Calculated properties

hcp La in P63/mmc; DFT (PBE) (remark: doubtful); density of states within about 0.2 eV of the Fermi level 2.005 states/eV per atom
TaW₂CN₂ in Amm2, No. 38; DFT (PBE); density of states within about 0.2 eV of the Fermi level 0.333 states/eV per atom
Li₃Al₂ in R3̄m, No. 166, biaxial ε∥ = +1.2%, (112̄0) plane; r2SCAN+D3(BJ); density of states within about 0.2 eV of the Fermi level 0.184 states/eV per atom
thallium monoselenide in P6₃/mmc, No. 194, starting from the wurtzite structure; DFT (PBE); density of states within about 0.2 eV of the Fermi level 0.526 states/eV per atom; mean Fermi velocity 5.391 10⁵ m/s; energy relative to the I4/mcm structure 57.60 meV/atom
cupric oxide in P4₂/mmc, No. 131, -2.25% biaxial strain in (001), no Poisson relaxation; DFT (PBE); density of states within about 0.2 eV of the Fermi level 0.556 states/eV per atom; mean Fermi velocity 2.991 10⁵ m/s; energy relative to the unstrained cell 12.56 meV/atom; mean in-plane stress, positive in tension -6.860 GPa
Ni₂CoPd in P6̄m2, No. 187; vdW-DF; density of states within about 0.2 eV of the Fermi level 1.272 states/eV per atom; mean Fermi velocity 2.658 10⁵ m/s; spin polarisation near the Fermi level -72.25 %; largest spin moment on one atom 1.738 μB
NbWSSe3 in P3m1; LAK; density of states within about 0.2 eV of the Fermi level 0.425 states/eV per atom
MoNbN2 in P-6m2, +0.8% uniaxial strain along [0001]; revPBE; density of states within about 0.2 eV of the Fermi level 0.490 states/eV per atom; mean Fermi velocity 3.708 10⁵ m/s
Ni2Fe2N in P4/mmm; DFT (PBE); density of states within about 0.2 eV of the Fermi level 0.963 states/eV per atom; spin polarisation near the Fermi level -59.48 %; largest spin moment on one atom 2.387 μB
TaWSe₈ in P422, No. 89; DFT (r2SCAN); density of states within about 0.2 eV of the Fermi level 0.274 states/eV per atom
AgSn₂ in P6/mmm, No. 191, external pressure of 4 GPa; DFT (PBE); density of states within about 0.2 eV of the Fermi level 0.400 states/eV per atom
MnFeAl₂Sn₂ in P4̄m2, No. 115, biaxial ε∥ = -3.6%, (001) plane; PW91; density of states within about 0.2 eV of the Fermi level 0.601 states/eV per atom; spin polarisation near the Fermi level -43.69 %; largest spin moment on one atom 2.071 μB
CaF2-type cobalt disilicide; SCAN; density of states within about 0.2 eV of the Fermi level 0.323 states/eV per atom; mean Fermi velocity 7.953 10⁵ m/s
NaSr₂SiBr in P4mm, No. 99, at the lattice parameters of NaSr₂SiI; DFT (PBEsol); density of states within about 0.2 eV of the Fermi level 0.179 states/eV per atom
TaCd₃ in Pm3̄m, No. 221, +1% biaxial strain in (001), no Poisson relaxation; DFT (PBE); density of states within about 0.2 eV of the Fermi level 0.404 states/eV per atom; mean Fermi velocity 4.956 10⁵ m/s; energy relative to the unstrained cell 1.965 meV/atom; mean in-plane stress, positive in tension 2.064 GPa
InSbPAs in Pmm2, +0.75% biaxial strain in the (010) plane; DFT (PBE) (remark: doubtful: the k-mesh, or the interpolation on it, may be too coarse); density of states within about 0.2 eV of the Fermi level 0.259 states/eV per atom; mean Fermi velocity 5.724 10⁵ m/s
VWN₂ in R3̄m, No. 166, at the lattice parameters of TiWN₂; LAK; density of states within about 0.2 eV of the Fermi level 0.604 states/eV per atom; mean Fermi velocity 3.460 10⁵ m/s; spin polarisation near the Fermi level 53.46 %; largest spin moment on one atom 1.981 μB
SnGe in I-4m2, +1% biaxial strain in the (110) plane; DFT (r2SCAN); density of states within about 0.2 eV of the Fermi level 0.406 states/eV per atom; mean Fermi velocity 12.86 10⁵ m/s; energy relative to the unstrained cell 1.851 meV/atom; mean in-plane stress, positive in tension 1.215 GPa
Lu₂In₃Sn₃ in Pmm2, No. 25; LAK; density of states within about 0.2 eV of the Fermi level 0.480 states/eV per atom
Hf2WC3 in I4/mmm; AM05; density of states within about 0.2 eV of the Fermi level 0.360 states/eV per atom
Lu₃ZrSe₄ in Pm3̄m, No. 221; DFT (PBE) (remark: doubtful); density of states within about 0.2 eV of the Fermi level 0.678 states/eV per atom
Nb2AlC MAX phase in P63/mmc; DFT (PBE); density of states within about 0.2 eV of the Fermi level 0.398 states/eV per atom
HfN in P63/mmc; DFT (PBEsol); density of states within about 0.2 eV of the Fermi level 0.253 states/eV per atom
ordered Ga₁.₅Al₀.₅NAs in P3m1, No. 156, at the lattice parameters of Ga₃AlN₂P₂; PBE+D3(BJ); density of states within about 0.2 eV of the Fermi level 0.115 states/eV per atom
RuCo₂Cu in C2/m, No. 12, +3.6% uniaxial deformation along [010]; DFT (LDA) (remark: not the ground state); density of states within about 0.2 eV of the Fermi level 1.523 states/eV per atom; mean Fermi velocity 2.122 10⁵ m/s; spin polarisation near the Fermi level -10.69 %; largest spin moment on one atom 0.827 μB
Cu3PSb in P-6m2; DFT (r2SCAN) (remark: doubtful: the k-mesh, or the interpolation on it, may be too coarse); density of states within about 0.2 eV of the Fermi level 0.586 states/eV per atom
Fe5Co2Pt2Pd in P4/mmm; DFT (PBEsol); density of states within about 0.2 eV of the Fermi level 0.747 states/eV per atom; spin polarisation near the Fermi level -52.81 %; largest spin moment on one atom 2.876 μB
Sc₂ZrAs₂S₂ in Pmmm, No. 47, biaxial ε∥ = +3%, (010) plane; DFT (PBEsol); density of states within about 0.2 eV of the Fermi level 0.406 states/eV per atom; energy relative to the unstrained cell 25.76 meV/atom; mean in-plane stress, positive in tension 6.274 GPa
SnCdS₂ in P4mm, No. 99; DFT (PBEsol) (remark: doubtful); density of states within about 0.2 eV of the Fermi level 0.145 states/eV per atom
W₆RhPt in P4/mmm, No. 123, biaxial ε∥ = -1%, (001) plane; LAK; density of states within about 0.2 eV of the Fermi level 0.767 states/eV per atom
Hf2ZrC2N in P3m1; SCAN; density of states within about 0.2 eV of the Fermi level 0.158 states/eV per atom
Zr5C2N3 in C2/m, +1.5% uniaxial strain along [100]; DFT (PBEsol); density of states within about 0.2 eV of the Fermi level 0.278 states/eV per atom; energy relative to the unstrained cell 3.546 meV/atom; uniaxial stress, positive in tension 6.254 GPa